Formula; Symmetry; measured; Method; Energy of formation [eV per atom]
tungsten tetraboride; No. 194; -; revTPSS; -0.3
K4Nb2S11; No. 29; -; DFT-HSE06; -1.0
perovskite europium manganite; -; -; DFT (LDA); -2.7
braunite Mn7SiO12; -; formation enthalpy = -4260 kJ/mol (braunite, 298.15 K); DFT-PBE; -1.8